[r2SCAN+rVV10] Hf(NEtMe)4 adsorbed on hydroxylated wurtzite ZnO(0001), with 5.6 bridging OH per nm², molecular adsorbate, areal density 0.69 nm⁻² (remark: the slab has an unscreened polarization field; a bond of the surface opens): shortest Hf(adsorbate)-O(surface) bond length = 2.20 Å, shortest N(adsorbate)-Zn(surface) bond length = 2.04 Å, largest change in Hf-N bond length on adsorption = 0.332 Å, largest change in C-N bond length on adsorption = 0.020 Å, largest change in C-H bond length on adsorption = 0.018 Å